Calculated properties

| Formula | Space group | System | Theory | Result |
|---|---|---|---|---|
| Al3BP2As2 | Pmm2 | - | MACE-MPA-0 (machine-learned potential) | heat of formation -0.3 eV/atom |
| InSbSeTe₂ | - | two-dimensional (2D) nanosheet, with the lattice vectors of BiSbSeTe₂ | GGA-PBEsol | mean NN distance 2.888 Å; z_max − z_min of the atomic positions 6.831 Å; mean bond length between the In site and its 6 nearest neighbours 2.984 Å |